DFT results

Crystal	Functional	Remark	E(step foot) − E(terrace) [eV]
single ruthenium adatom at a close-packed step of Cu(100)	r²SCAN+rVV10	the adatom is metastable, as it's lower once it enters or rearranges the surface	-0.606